Calculated properties

Within PBEsol+D3, CdHg₅O₆ (P1̄) (remark: doubtful: it includes the strain energy of another functional's geometry) is found to have a ΔEf of -0.77 eV/atom.
Neutral H at an interstitial site (Hᵢ) in NaAg₂AlF₆ (R3̄) (periodic cell with 30 atoms) was studied in DD-r²SCANH (remark: doubtful), where its calculated largest energy gap near the Fermi level equals 4.103 eV.
Sc₃Ir₂Ni (P4/mmm) was studied in PET-OMat-S (machine-learned potential) (remark: without LO-TO splitting), where its highest Γ-point phonon frequency equals 329 cm-1.
Within DFT (PBEsol), the (001) surface of TiPdSi (Pnma) (3.7 Å thin film) is found to have a calculated electronic band gap of 0.00 eV.
ScAsS₃ (P2₁/m) was studied in DFT-LDA (remark: doubtful: it includes the strain energy of another functional's geometry), where its ΔEf equals -1.13 eV/atom.
cadmium tin arsenide (P4̄m2) was studied in HSEsol, where its calculated largest energy gap near the Fermi level equals 0.235 eV and its calculated energy separation between the highest filled and lowest empty states equals 0.235 eV. Measurements on CdSnAs2 (chalcopyrite, I-42d) find a band gap of 0.26 eV (298 K).
Within r2SCAN meta-GGA, a 2D form of Nb₂WS₄Se₂ (Cm) (2 ML) is found to have a DOS within ~0.2 eV of EF of 0.630 states/eV per atom.
Within HSE06 hybrid DFT, Ba₃W₂O₉ (R3̄c) is found to have a calculated largest energy gap near the Fermi level of 5.131 eV and a calculated energy separation between the highest filled and lowest empty states of 5.131 eV.